1. TiSiC2 [R3m], (11-20) surface, 7.9 Å film: PET-MAD-S 1.6+D3(BJ) (machine-learned potential) surface energy 2.37 J/m²
2. Ti$_5$MoN$_6$ [#12], (100) surface plane, 4.5 Å film: PET-OMat-S (machine-learned potential) surface energy 2.51 J/m²
3. molybdenum diarsenide [#12], (100) surface plane, 4.0 Å film: DFT (PBEsol) surface energy 1.37 J/m²
4. wurtzite aluminum phosphide, (11-20) surface plane, 15.5 Å film: SevenNet-l3i5 (machine-learned potential) surface energy 0.82 J/m²
5. zinc selenide, (110) surface plane, 10.0 Å film: SevenNet-l3i5 (machine-learned potential) surface energy 0.37 J/m² [experiment: surface energy 0.6 J/m² ((110) face, fracture energy, fracture experiments)]
6. Li$_2$AuGa [#216], (110) surface plane, 8.7 Å film: DFT (r2SCAN) surface energy 0.87 J/m²
7. HfZr$_2$N$_3$ [#71], (010) surface plane, 9.1 Å film: MACE-MPA-0 (machine-learned potential) surface energy 1.40 J/m²
8. tetraindium triselenide [#58], (110) surface plane, 9.3 Å film: DFT-LDA surface energy 0.48 J/m²
9. PtIrGeSi [Pmn21], (100) surface, 3.6 Å film: DFT (PBE) (remark: doubtful: it includes the strain energy of another functional's geometry) surface energy 1.11 J/m²
10. GeSiN2O [Cc], (010) surface, 8.5 Å film: DFT (PBE) (remark: doubtful: it includes the strain energy of another functional's geometry) surface energy 1.75 J/m²
11. thorium germanate [#88], (001) surface plane, 11.5 Å film: r2SCAN+D3(BJ)-ATM surface energy 1.21 J/m²
12. Al4P2AsSb [Cm], (010) surface, 8.1 Å film: PBE+D4 (remark: doubtful: it includes the strain energy of another functional's geometry) surface energy 0.89 J/m²
13. CoNi2 [P-3m1], (0001) surface, 18.0 Å film: DFT (r2SCAN) (remark: doubtful: it includes the strain energy of another functional's geometry) surface energy 1.94 J/m²
14. MnFeO$_2$ [#141], (001) surface plane, 4.5 Å film: PET-OMat-S (machine-learned potential) surface energy 0.68 J/m²
15. Ag$_2$Ti$_2$SiGe [#31], (100) surface plane, 5.7 Å film: DFT (PBEsol) surface energy 1.78 J/m²
16. Cd2HgS2Se [P3m1], (11-20) surface, 6.4 Å film: DFT (PBE) surface energy 0.29 J/m²